Relaxed structures from a DFT study of Cd on Ga's site at the threading edge (a-type) dislocation in GaN (P63mc)

They can include metastable forms and reference structures, such as a clean host or a free molecule. Learned potentials proposed many of the starting structures, and made any amorphous part.

The defect in the dipole's cell (CdGa339N340, charge -1), relaxed in r2SCAN:
680
Lattice="27.1075 0 -0.0001 1.6682 27.6389 -0.0003 0 0 10.3674" pbc="T T T"
Ga 16.15 0.247 0.002
Ga 19.509 0.187 0.004
Ga 22.895 0.279 0.005
Ga 26.284 0.42 0.002
Ga 12.741 0.458 0.003
Ga 2.573 0.582 0.002
Ga 5.965 0.705 0.002
Ga 9.334 0.657 0.003
Ga 17.859 2.922 0.001
Ga 21.175 2.916 0
Ga 14.523 3.029 0.001
Ga 24.518 3.007 0
Ga 0.781 3.148 -0.001
Ga 11.118 3.242 0.001
Ga 7.658 3.453 0.001
Ga 14.925 8.518 0
Ga 11.904 8.717 0
Ga 4.503 17.378 0
Ga 7.592 17.418 0
Ga 10.672 17.357 0
Ga 23.853 19.763 -0.001
Ga 15.364 19.917 -0.001
Ga 26.88 19.955 -0.001
Ga 2.878 20.095 0
Ga 12.295 20.083 0.001
Ga 6.022 20.169 0.001
Ga 9.171 20.166 0.001
Ga 17.457 22.515 0.022
Ga 24.886 22.582 0.002
Ga 14.142 22.741 0.007
Ga 4.355 22.865 -0.001
Ga 7.618 22.911 0
Ga 10.873 22.871 0.001
Ga 19.475 25.075 0.014
Ga 22.958 25.199 0.014
Ga 16.026 25.317 0.009
Ga 26.351 25.332 0.003
Ga 2.619 25.488 0.001
Ga 12.633 25.519 0.002
Ga 5.969 25.604 0.001
Ga 9.294 25.619 0.001
Ga 21.048 19.226 0.098
Ga 21.716 22.502 0.075
N 18.022 8.412 1.947
N 21.156 8.386 1.947
N 14.921 8.53 1.948
N 24.293 8.451 1.946
N 27.397 8.605 1.945
N 11.897 8.738 1.942
N 3.305 8.826 1.934
N 9.073 9.141 1.897
N 6.119 9.21 1.887
N 19.613 11.168 1.936
N 22.68 11.19 1.936
N 16.565 11.271 1.938
N 25.72 11.338 1.938
N 13.57 11.482 1.939
N 1.608 11.562 1.937
N 4.545 11.843 1.922
N 10.643 11.782 1.927
N 7.605 11.932 1.92
N 21.14 13.926 1.921
N 18.111 13.992 1.924
N 24.15 14.064 1.928
N 15.131 14.223 1.935
N 27.128 14.307 1.936
N 3.002 14.538 1.935
N 12.169 14.485 1.935
N 9.136 14.641 1.934
N 6.055 14.657 1.934
N 19.635 16.665 1.898
N 22.605 16.762 1.908
N 16.674 16.943 1.929
N 25.549 17.05 1.932
N 13.711 17.214 1.937
N 1.442 17.258 1.938
N 4.499 17.388 1.941
N 7.592 17.426 1.941
N 10.676 17.369 1.941
N 21.06 19.507 1.897
N 18.273 19.587 1.879
N 23.887 19.789 1.924
N 15.342 19.938 1.936
N 26.898 19.966 1.938
N 2.885 20.098 1.944
N 12.284 20.09 1.944
N 6.023 20.169 1.947
N 9.167 20.168 1.947
N 21.59 22.422 1.945
N 17.393 22.561 1.935
N 16.156 0.226 1.971
N 19.513 0.164 1.972
N 22.895 0.25 1.968
N 12.737 0.438 1.97
N 26.284 0.387 1.964
N 2.572 0.551 1.966
N 9.332 0.639 1.973
N 5.964 0.685 1.972
N 17.86 2.905 1.965
N 21.175 2.896 1.964
N 14.523 3.007 1.967
N 24.519 2.981 1.963
N 0.783 3.119 1.963
N 11.117 3.215 1.971
N 4.197 3.299 1.969
N 7.658 3.445 1.983
N 19.538 5.622 1.958
N 22.799 5.645 1.957
N 16.277 5.678 1.96
N 26.086 5.746 1.958
N 12.977 5.818 1.966
N 2.306 5.908 1.962
N 9.575 6.091 1.978
N 5.723 6.18 1.972
N 24.881 22.561 1.959
N 14.131 22.732 1.963
N 28.187 22.73 1.954
N 4.358 22.851 1.955
N 7.616 22.899 1.956
N 10.867 22.861 1.958
N 19.495 25.048 1.982
N 22.956 25.162 1.978
N 16.007 25.317 1.971
N 26.355 25.302 1.964
N 2.62 25.461 1.961
N 12.626 25.501 1.965
N 5.968 25.583 1.963
N 9.291 25.602 1.965
Ga 19.621 18.48 2.537
Cd 19.455 21.475 2.462
Ga 19.512 2.013 2.595
Ga 16.176 2.076 2.594
Ga 22.864 2.085 2.595
Ga 26.233 2.219 2.595
Ga 12.782 2.275 2.598
Ga 2.525 2.388 2.596
Ga 5.949 2.543 2.599
Ga 9.356 2.494 2.601
Ga 17.894 4.746 2.593
Ga 21.171 4.737 2.593
Ga 14.597 4.848 2.594
Ga 24.465 4.816 2.592
Ga 0.682 4.95 2.592
Ga 4.079 5.136 2.596
Ga 11.224 5.051 2.6
Ga 7.685 5.306 2.638
Ga 16.431 7.516 2.594
Ga 19.579 7.461 2.593
Ga 22.743 7.484 2.592
Ga 13.326 7.646 2.596
Ga 25.897 7.58 2.593
Ga 1.893 7.726 2.593
Ga 4.891 7.932 2.592
Ga 10.303 7.86 2.599
Ga 18.059 10.248 2.591
Ga 21.151 10.22 2.589
Ga 24.241 10.287 2.591
Ga 15.003 10.371 2.592
Ga 27.29 10.444 2.591
Ga 12.006 10.583 2.591
Ga 3.175 10.662 2.588
Ga 9.089 10.941 2.591
Ga 6.093 10.991 2.588
Ga 19.608 12.994 2.582
Ga 22.677 13.015 2.584
Ga 16.561 13.104 2.586
Ga 25.705 13.174 2.586
Ga 13.576 13.327 2.588
Ga 1.582 13.404 2.587
Ga 10.615 13.6 2.591
Ga 4.557 13.651 2.591
Ga 7.593 13.732 2.591
Ga 21.138 15.737 2.573
Ga 18.086 15.815 2.571
Ga 24.151 15.892 2.577
Ga 15.124 16.067 2.584
Ga 27.11 16.151 2.586
Ga 12.156 16.318 2.59
Ga 3.003 16.363 2.59
Ga 6.055 16.476 2.592
Ga 9.123 16.461 2.592
Ga 22.541 18.588 2.555
Ga 16.752 18.801 2.576
Ga 25.447 18.894 2.584
Ga 1.371 19.092 2.589
Ga 13.78 19.057 2.587
Ga 4.471 19.217 2.591
Ga 10.711 19.2 2.591
Ga 7.596 19.254 2.591
Ga 23.26 21.551 2.602
Ga 15.761 21.75 2.572
Ga 26.583 21.779 2.586
Ga 2.749 21.924 2.587
Ga 12.472 21.916 2.586
Ga 5.998 22 2.589
Ga 9.233 21.999 2.589
Ga 21.27 24.207 2.608
Ga 17.669 24.32 2.585
Ga 24.695 24.383 2.591
Ga 14.278 24.56 2.585
Ga 28.079 24.555 2.59
Ga 4.319 24.684 2.59
Ga 7.632 24.735 2.591
Ga 10.938 24.695 2.59
Ga 19.493 26.924 2.592
Ga 22.892 26.992 2.602
Ga 16.071 27.14 2.596
Ga 26.288 27.13 2.595
Ga 2.575 27.292 2.594
Ga 12.668 27.341 2.594
Ga 5.959 27.425 2.593
Ga 9.308 27.447 2.594
Ga 7.576 8.438 2.72
N 24.462 4.832 4.549
N 16.437 7.513 4.54
N 19.581 7.462 4.54
N 22.742 7.485 4.539
N 13.341 7.636 4.537
N 25.888 7.576 4.536
N 1.87 7.714 4.531
N 10.332 7.835 4.529
N 4.851 7.905 4.52
N 7.567 8.145 4.515
N 18.054 10.236 4.532
N 21.152 10.21 4.531
N 24.246 10.274 4.532
N 14.995 10.353 4.533
N 27.296 10.423 4.531
N 3.182 10.642 4.527
N 11.995 10.563 4.532
N 9.071 10.894 4.511
N 6.104 10.952 4.504
N 19.602 12.976 4.52
N 22.685 12.997 4.521
N 16.546 13.084 4.524
N 25.724 13.147 4.525
N 13.562 13.308 4.53
N 1.599 13.38 4.529
N 4.571 13.628 4.522
N 10.597 13.573 4.525
N 7.59 13.709 4.52
N 21.14 15.71 4.503
N 18.074 15.79 4.503
N 24.178 15.853 4.511
N 15.126 16.06 4.526
N 27.126 16.125 4.528
N 3.016 16.345 4.53
N 12.147 16.296 4.531
N 9.119 16.445 4.531
N 6.059 16.461 4.53
N 19.638 18.44 4.457
N 22.599 18.508 4.47
N 16.803 18.814 4.521
N 25.453 18.863 4.525
N 13.794 19.038 4.534
N 1.374 19.078 4.535
N 4.473 19.209 4.538
N 7.599 19.248 4.539
N 10.715 19.19 4.538
N 2.744 21.933 4.548
N 12.485 21.92 4.549
N 5.998 22.008 4.547
N 9.238 22.005 4.548
N 19.515 2.038 4.559
N 16.171 2.107 4.56
N 22.861 2.104 4.557
N 26.232 2.248 4.555
N 12.779 2.306 4.563
N 2.524 2.419 4.559
N 9.352 2.519 4.571
N 5.949 2.566 4.57
N 17.897 4.762 4.552
N 21.173 4.753 4.55
N 14.6 4.869 4.555
N 0.674 4.971 4.551
N 11.225 5.077 4.564
N 4.072 5.161 4.56
N 7.671 5.319 4.595
N 23.221 21.523 4.56
N 15.785 21.755 4.553
N 26.566 21.783 4.55
N 21.194 24.201 4.58
N 17.693 24.383 4.563
N 24.676 24.404 4.557
N 14.279 24.589 4.555
N 28.074 24.581 4.553
N 4.319 24.706 4.553
N 10.938 24.714 4.554
N 7.633 24.753 4.553
N 19.488 26.972 4.565
N 22.878 26.994 4.568
N 16.07 27.171 4.564
N 26.285 27.158 4.558
N 2.576 27.324 4.556
N 12.664 27.37 4.562
N 5.961 27.451 4.559
N 9.306 27.47 4.561
N 19.262 21.509 4.791
Ga 19.51 0.183 5.187
Ga 16.149 0.254 5.187
Ga 22.883 0.258 5.187
Ga 26.279 0.414 5.186
Ga 12.741 0.457 5.187
Ga 2.571 0.58 5.185
Ga 5.965 0.704 5.186
Ga 9.335 0.656 5.186
Ga 17.86 2.922 5.184
Ga 21.175 2.914 5.184
Ga 14.522 3.031 5.184
Ga 24.514 3 5.183
Ga 0.779 3.146 5.183
Ga 11.118 3.242 5.185
Ga 4.196 3.331 5.182
Ga 7.658 3.453 5.185
Ga 19.54 5.63 5.182
Ga 16.282 5.686 5.181
Ga 22.797 5.656 5.181
Ga 12.985 5.828 5.178
Ga 26.079 5.756 5.178
Ga 2.298 5.918 5.172
Ga 9.575 6.11 5.174
Ga 5.729 6.212 5.169
Ga 18.023 8.408 5.182
Ga 21.156 8.384 5.181
Ga 24.291 8.446 5.181
Ga 14.926 8.519 5.184
Ga 27.39 8.59 5.181
Ga 11.905 8.719 5.184
Ga 3.293 8.804 5.179
Ga 9.036 9.084 5.166
Ga 6.142 9.155 5.159
Ga 19.609 11.16 5.179
Ga 22.683 11.18 5.18
Ga 16.557 11.261 5.181
Ga 25.729 11.32 5.18
Ga 1.615 11.541 5.179
Ga 13.563 11.467 5.18
Ga 4.561 11.817 5.176
Ga 10.623 11.755 5.178
Ga 7.602 11.909 5.176
Ga 21.137 13.915 5.175
Ga 18.101 13.986 5.175
Ga 24.163 14.04 5.177
Ga 15.126 14.221 5.176
Ga 27.141 14.286 5.178
Ga 3.016 14.518 5.181
Ga 12.155 14.466 5.181
Ga 6.06 14.644 5.181
Ga 9.13 14.626 5.182
Ga 19.621 16.661 5.162
Ga 22.621 16.714 5.171
Ga 16.699 16.975 5.163
Ga 25.555 17.03 5.176
Ga 1.447 17.242 5.182
Ga 13.715 17.201 5.18
Ga 4.504 17.378 5.184
Ga 7.595 17.418 5.184
Ga 10.678 17.358 5.184
Ga 18.411 19.728 5.155
Ga 23.857 19.763 5.174
Ga 15.401 19.931 5.174
Ga 26.878 19.956 5.181
Ga 2.878 20.096 5.184
Ga 12.312 20.082 5.183
Ga 6.025 20.169 5.185
Ga 9.178 20.166 5.185
Ga 17.579 22.528 5.175
Ga 24.806 22.56 5.182
Ga 14.182 22.74 5.17
Ga 28.165 22.744 5.182
Ga 4.353 22.865 5.183
Ga 7.622 22.91 5.183
Ga 10.887 22.869 5.181
Ga 19.47 25.099 5.188
Ga 22.907 25.124 5.197
Ga 16.028 25.314 5.185
Ga 26.334 25.317 5.186
Ga 2.614 25.485 5.185
Ga 12.637 25.516 5.184
Ga 5.969 25.603 5.184
Ga 9.296 25.617 5.184
Ga 21.095 19.221 5.289
Ga 21.152 22.338 5.321
N 26.284 0.386 7.148
N 2.572 0.55 7.149
N 17.859 2.904 7.148
N 21.174 2.896 7.148
N 24.518 2.981 7.146
N 0.783 3.119 7.147
N 19.538 5.621 7.141
N 22.799 5.645 7.141
N 16.277 5.678 7.144
N 26.086 5.746 7.142
N 12.978 5.818 7.15
N 2.306 5.908 7.146
N 18.022 8.412 7.131
N 21.156 8.386 7.13
N 14.922 8.531 7.131
N 24.293 8.452 7.13
N 27.397 8.604 7.128
N 11.898 8.739 7.126
N 3.305 8.826 7.118
N 9.073 9.141 7.081
N 6.119 9.21 7.071
N 19.612 11.169 7.119
N 22.679 11.191 7.12
N 16.565 11.273 7.121
N 25.721 11.336 7.122
N 13.572 11.484 7.123
N 1.608 11.562 7.121
N 4.545 11.843 7.106
N 10.644 11.782 7.111
N 7.605 11.932 7.104
N 21.137 13.93 7.105
N 18.112 13.997 7.107
N 24.151 14.061 7.112
N 15.136 14.229 7.117
N 27.128 14.307 7.12
N 3.002 14.538 7.118
N 12.17 14.485 7.119
N 9.137 14.641 7.118
N 6.055 14.657 7.117
N 19.627 16.683 7.08
N 22.611 16.753 7.095
N 16.686 16.956 7.1
N 25.549 17.051 7.117
N 13.714 17.215 7.121
N 1.442 17.258 7.122
N 4.5 17.388 7.124
N 7.593 17.426 7.125
N 10.678 17.37 7.124
N 21.079 19.484 7.082
N 18.284 19.647 7.084
N 23.888 19.789 7.108
N 15.344 19.937 7.114
N 26.899 19.966 7.121
N 2.885 20.098 7.128
N 12.286 20.091 7.126
N 6.024 20.169 7.131
N 9.168 20.168 7.13
N 17.418 22.529 7.143
N 24.869 22.56 7.14
N 14.123 22.74 7.13
N 28.184 22.73 7.138
N 4.357 22.851 7.139
N 7.615 22.9 7.139
N 10.866 22.862 7.138
N 26.352 25.3 7.147
N 2.619 25.46 7.144
N 12.627 25.5 7.148
N 5.968 25.583 7.146
N 9.291 25.602 7.148
N 16.155 0.224 7.156
N 19.511 0.163 7.155
N 22.894 0.248 7.151
N 12.741 0.43 7.154
N 9.333 0.638 7.156
N 5.964 0.685 7.155
N 14.523 3.006 7.151
N 11.119 3.213 7.155
N 4.197 3.299 7.152
N 7.658 3.444 7.167
N 9.576 6.09 7.161
N 5.723 6.179 7.156
N 21.506 22.39 7.187
N 19.486 25.053 7.166
N 22.949 25.153 7.159
N 16.019 25.293 7.152
Ga 19.653 18.492 7.732
Ga 22.554 18.581 7.742
Ga 23.211 21.566 7.703
Ga 19.511 2.012 7.778
Ga 16.175 2.074 7.779
Ga 22.863 2.084 7.777
Ga 26.233 2.218 7.778
Ga 12.784 2.271 7.781
Ga 2.525 2.388 7.78
Ga 5.949 2.543 7.783
Ga 9.356 2.494 7.785
Ga 17.893 4.746 7.777
Ga 21.171 4.736 7.776
Ga 14.597 4.847 7.778
Ga 24.465 4.816 7.776
Ga 0.682 4.95 7.776
Ga 11.225 5.05 7.784
Ga 4.079 5.136 7.78
Ga 7.685 5.306 7.822
Ga 16.431 7.516 7.778
Ga 19.579 7.461 7.776
Ga 22.743 7.484 7.776
Ga 13.326 7.646 7.78
Ga 25.897 7.58 7.776
Ga 1.893 7.726 7.777
Ga 4.892 7.932 7.776
Ga 10.303 7.859 7.782
Ga 18.059 10.248 7.774
Ga 21.151 10.221 7.773
Ga 24.241 10.288 7.774
Ga 15.004 10.371 7.776
Ga 27.29 10.443 7.775
Ga 12.007 10.584 7.774
Ga 3.175 10.662 7.771
Ga 9.089 10.941 7.775
Ga 6.093 10.992 7.771
Ga 19.607 12.995 7.766
Ga 22.675 13.018 7.768
Ga 16.563 13.105 7.769
Ga 25.706 13.172 7.77
Ga 13.578 13.329 7.77
Ga 1.582 13.404 7.771
Ga 10.616 13.6 7.775
Ga 4.558 13.652 7.774
Ga 7.593 13.732 7.775
Ga 21.133 15.743 7.754
Ga 18.088 15.818 7.757
Ga 24.155 15.887 7.762
Ga 15.13 16.072 7.765
Ga 27.111 16.152 7.769
Ga 12.157 16.317 7.774
Ga 3.003 16.364 7.774
Ga 6.055 16.476 7.775
Ga 9.124 16.461 7.776
Ga 16.732 18.784 7.758
Ga 25.445 18.899 7.765
Ga 1.371 19.092 7.771
Ga 13.775 19.054 7.772
Ga 4.471 19.217 7.774
Ga 10.711 19.2 7.775
Ga 7.597 19.255 7.775
Ga 15.681 21.746 7.768
Ga 26.573 21.78 7.754
Ga 2.747 21.924 7.768
Ga 12.461 21.917 7.769
Ga 5.997 22 7.772
Ga 9.231 21.999 7.772
Ga 21.264 24.18 7.771
Ga 17.684 24.342 7.786
Ga 24.689 24.381 7.765
Ga 14.274 24.564 7.775
Ga 28.077 24.555 7.771
Ga 4.318 24.684 7.773
Ga 7.632 24.735 7.774
Ga 10.936 24.696 7.774
Ga 19.495 26.924 7.78
Ga 22.891 26.986 7.771
Ga 16.075 27.131 7.778
Ga 26.287 27.129 7.775
Ga 2.575 27.291 7.776
Ga 12.668 27.341 7.778
Ga 5.959 27.425 7.777
Ga 9.307 27.447 7.778
Ga 7.576 8.438 7.904
Ga 18.76 21.329 7.861
N 19.607 18.424 9.637
N 19.514 2.04 9.743
N 16.173 2.103 9.744
N 22.866 2.116 9.739
N 12.779 2.306 9.746
N 26.234 2.252 9.738
N 2.525 2.421 9.743
N 17.896 4.762 9.735
N 21.173 4.754 9.734
N 24.464 4.837 9.732
N 14.601 4.867 9.738
N 0.675 4.973 9.734
N 11.225 5.076 9.748
N 4.072 5.161 9.743
N 16.437 7.512 9.723
N 19.581 7.462 9.724
N 22.742 7.486 9.723
N 13.34 7.634 9.72
N 25.888 7.578 9.72
N 1.87 7.715 9.715
N 10.331 7.834 9.712
N 4.851 7.905 9.704
N 7.566 8.145 9.699
N 18.054 10.235 9.716
N 21.152 10.211 9.715
N 24.246 10.275 9.715
N 14.994 10.35 9.716
N 27.296 10.425 9.715
N 3.181 10.643 9.71
N 11.993 10.559 9.715
N 9.07 10.892 9.694
N 6.104 10.951 9.688
N 19.601 12.975 9.704
N 22.685 12.998 9.705
N 16.543 13.079 9.707
N 25.722 13.15 9.71
N 13.555 13.3 9.712
N 1.597 13.381 9.713
N 4.57 13.628 9.706
N 10.594 13.571 9.708
N 7.589 13.709 9.704
N 21.137 15.712 9.684
N 18.063 15.782 9.688
N 24.172 15.861 9.697
N 15.107 16.039 9.706
N 27.123 16.128 9.712
N 3.014 16.344 9.714
N 12.137 16.291 9.714
N 9.114 16.444 9.714
N 6.057 16.461 9.714
N 22.577 18.532 9.665
N 16.721 18.753 9.683
N 25.445 18.873 9.709
N 13.764 19.03 9.716
N 1.373 19.077 9.719
N 4.472 19.209 9.721
N 7.594 19.247 9.722
N 10.703 19.188 9.721
N 18.894 21.375 9.736
N 23.286 21.561 9.709
N 15.689 21.744 9.724
N 26.586 21.784 9.727
N 2.749 21.932 9.73
N 12.458 21.921 9.73
N 5.997 22.007 9.73
N 9.229 22.005 9.731
N 17.687 24.378 9.745
N 24.697 24.419 9.741
N 14.271 24.588 9.741
N 28.081 24.584 9.736
N 4.321 24.706 9.736
N 10.933 24.716 9.738
N 7.632 24.754 9.737
N 22.893 27.031 9.742
N 16.069 27.17 9.744
N 26.291 27.168 9.74
N 2.578 27.326 9.74
N 12.662 27.372 9.745
N 5.961 27.452 9.743
N 9.305 27.471 9.744
N 9.351 2.52 9.754
N 5.949 2.567 9.753
N 7.672 5.319 9.779
N 21.264 24.249 9.75
N 19.494 26.956 9.753
Ga 9.036 9.083 10.35
Ga 6.141 9.155 10.343
Ga 19.612 16.649 10.349
Ga 4.197 3.332 10.366
Ga 19.54 5.631 10.365
Ga 16.282 5.685 10.365
Ga 22.798 5.657 10.364
Ga 12.985 5.826 10.361
Ga 26.081 5.758 10.362
Ga 2.298 5.92 10.356
Ga 9.575 6.109 10.358
Ga 5.73 6.213 10.352
Ga 18.023 8.407 10.366
Ga 21.156 8.384 10.365
Ga 24.291 8.447 10.365
Ga 27.39 8.592 10.365
Ga 3.293 8.805 10.363
Ga 19.609 11.159 10.363
Ga 22.683 11.181 10.363
Ga 16.556 11.257 10.365
Ga 25.728 11.322 10.364
Ga 1.615 11.542 10.363
Ga 13.56 11.462 10.364
Ga 4.56 11.817 10.36
Ga 10.622 11.753 10.361
Ga 7.601 11.909 10.36
Ga 21.137 13.916 10.358
Ga 18.097 13.979 10.359
Ga 24.161 14.045 10.361
Ga 15.118 14.209 10.361
Ga 27.14 14.288 10.361
Ga 3.016 14.518 10.365
Ga 12.152 14.463 10.364
Ga 6.059 14.643 10.365
Ga 9.128 14.625 10.365
Ga 22.613 16.723 10.353
Ga 16.672 16.944 10.362
Ga 25.552 17.034 10.359
Ga 1.446 17.242 10.366
Ga 13.706 17.195 10.363
Ga 18.298 19.636 10.366
Ga 28.18 22.747 10.366
